Computed values

| Compound | Case | Functional | Remark | Result |
|---|---|---|---|---|
| CH3CH(CH3)OH(ads) → CH3C(CH3)OH(ads) + H(ads) on Ru(0001) at a CH2CHCH2 precoverage of 2.9 nm⁻² | 1.02 nm² of surface per periodic cell | harmonic transition-state theory on r2SCAN+rVV10//rev-vdW-DF2 | the same calculation in rev-vdW-DF2 missed its lab check on clean surfaces' barriers; may be too fast, as any rise to the separated fragments isn't counted | 200 °C forward rate constant, log10(k/s⁻¹) 3.6; 300 °C forward rate constant, log10(k/s⁻¹) 5.1; 400 °C forward rate constant, log10(k/s⁻¹) 6.1 |
| the reaction Rh(EtCp)(chd)* → Rh(cyclo[CH2CHCHCHCHCH])(EtCp)* + H* on Rh(211) precovered with 11.2 H per nm² | 1.78 nm² cell, chd: 1,3-cyclohexadiene | harmonic transition-state theory on rev-vdW-DF2 | this method missed its lab check on clean surfaces' barriers; the barrier may be far too high, as the path may not begin at the reactant's lowest pose; only an estimate, as no saddle converged; may be too fast, as any rise to the separated fragments isn't counted; further bonds break past the saddle | 200 °C forward rate constant, log10(k/s⁻¹) 4.9; 300 °C forward rate constant, log10(k/s⁻¹) 6.4; 400 °C forward rate constant, log10(k/s⁻¹) 7.5; decadic logarithm of the reactive sticking coefficient at 300 °C in the absence of blocking by the layer 0.0 |
| AlI3* → AlI2* + I* step on the (101) face of Al/Cu-terminated θ-CuAl2 | - | harmonic transition-state theory on RPBE//rev-vdW-DF2 | - | 200 °C forward rate constant, log10(k/s⁻¹) 11.9; 300 °C forward rate constant, log10(k/s⁻¹) 12.0; 400 °C forward rate constant, log10(k/s⁻¹) 12.0; log10 of the reverse reaction rate per site in s⁻¹ at unit coverages and 300 °C 10.6; log10 of the reactive sticking coefficient at 300 °C 0.0 |
| elementary step Co(CH3NC(CH3)NCH2)(ads) → Co(ads) + CH3NC(CH3)NCH2(ads) on the mixed Co/Si-terminated CoSi2(110) surface | - | harmonic transition-state theory on r2SCAN+rVV10//rev-vdW-DF2 | the same calculation in rev-vdW-DF2 missed its lab check on barriers; an earlier saddle may be higher | 200 °C forward rate constant, log10(k/s⁻¹) 10.6; 300 °C forward rate constant, log10(k/s⁻¹) 11.0; 400 °C forward rate constant, log10(k/s⁻¹) 11.4; log10 of the reverse reaction rate per site in s⁻¹ at unit coverages and 300 °C 4.5 |
| the reaction Si3H8* → SiH3SiHSiH3* + H* on Si-terminated MnP-type RhSi(011) (axes b < a < c) precovered with 4.4 CH2CHCH2 per nm² | 1.58 nm² cell | harmonic transition-state theory on optB88-vdW//rev-vdW-DF2 | the same calculation in rev-vdW-DF2 missed its lab check on clean surfaces' barriers; the saddle has no imaginary mode on a rigid slab; the barrier may be too low, as DFT didn't follow the whole path | 200 °C forward rate constant, log10(k/s⁻¹) -3.6; 300 °C forward rate constant, log10(k/s⁻¹) -1.0; 400 °C forward rate constant, log10(k/s⁻¹) 0.9; decadic logarithm of the reactive sticking coefficient at 300 °C in the absence of blocking by the layer -12.6 |
| the reaction Ru(dmbd)(CO)3* → Ru(CH3C(CH2)C(CH2)CH2)(CO)3* + H* on Al-terminated RuAl(100) precovered with 4.3 C2H5 per nm² | 1.61 nm² cell, dmbd: 2,3-dimethylbutadiene | harmonic transition-state theory on rev-vdW-DF2 | this method missed its lab check on clean surfaces' barriers; may be too fast, as any rise to the separated fragments isn't counted | 200 °C forward rate constant, log10(k/s⁻¹) -6.5; 300 °C forward rate constant, log10(k/s⁻¹) -3.6; 400 °C forward rate constant, log10(k/s⁻¹) -1.5; decadic logarithm of the reactive sticking coefficient at 300 °C in the absence of blocking by the layer -17.1 |
| reaction of adsorbed NH3 with adsorbed oxygen to form adsorbed NH2 and adsorbed OH on Mo/Si-terminated tetragonal MoSi2(110) | - | harmonic transition-state theory on RPBE//rev-vdW-DF2 | - | log10 of the site-normalized forward rate constant in s⁻¹ at unit coverages, 200 °C 1.6; log10 of the site-normalized forward rate constant in s⁻¹ at unit coverages, 300 °C 3.3; log10 of the site-normalized forward rate constant in s⁻¹ at unit coverages, 400 °C 4.5; log10 of the reverse reaction rate per site in s⁻¹ at unit coverages and 300 °C 9.3 |
| reaction Mo(acac)3* + H* → Mo(acac)2* + Hacac* on Mo(110) precovered with 9.1 H per nm² | 1.75 nm² cell, Hacac: acetylacetone (enol), acac: acetylacetonate | harmonic transition-state theory on optB88-vdW//rev-vdW-DF2 | the same calculation in rev-vdW-DF2 missed its lab check on clean surfaces' barriers; the barrier may be too low, as DFT didn't follow the whole path; DFT didn't follow the whole path; may be too fast, as any rise to the separated fragments isn't counted | log10 of the site-normalized forward rate constant in s⁻¹ at unit coverages, 200 °C -16.4; log10 of the site-normalized forward rate constant in s⁻¹ at unit coverages, 300 °C -11.2; log10 of the site-normalized forward rate constant in s⁻¹ at unit coverages, 400 °C -7.6 |